Calculated properties

At the SevenNet-0 (machine-learned potential) level, a sheet of AgCrP2Se6 (+1.2% uniaxial strain in its plane, at right angles to a shortest lattice vector) shows a strain energy per atom of 0.371 meV per atom and a uniaxial stress (tension positive) of 0.284 N/m.
According to PET-OMat-S (machine-learned potential), the potassium copper selenide K5CuSe3 (space group P-62m) has a softest optical mode frequency at q = 0 (negative if unstable) of 41.24 1/cm.
At the GGA-PBE level, GeSiN2O (space group Cm) shows a V/N of 13.1 Å^3/atom.
According to WC, W2IrPt (space group Pmm2) (-0.75% biaxial strain in the (100) plane) has a density of states within about 0.2 eV of the Fermi energy of 0.492 states/eV per atom and a ⟨vF⟩ of 5.159 10⁵ m/s.
According to rigid-ion Morse (force field), the barium tin titanium oxide Ba2SnTiO6 (space group P4/mmm) (pressure: 8 GPa) has a V/N of 12.8 Å^3/atom.
According to PET-OMat-S (machine-learned potential), ordered MnS0.5Te0.5 (space group Pm) (+1.5% [100] uniaxial strain) (remark: doubtful: it relaxed to a cell whose proportions differ from the given one's by over 8%) has a strain energy per atom of 0.420 meV per atom and a σ (uniaxial, tension positive) of 0.350 GPa.
According to r²SCAN, the gold indium gallium oxide Au2InGaO4 (space group C2/m) has a V/N of 13.3 Å^3/atom.
According to GGA-PBEsol, zinc metasilicate (space group Cm) (under biaxial strain of +2% in the (001) plane) has a longest Zn–neighbour distance in the first coordination sphere of 2.121 Å and an out-of-plane strain ε⊥ for the (001) orientation of -1.112 %.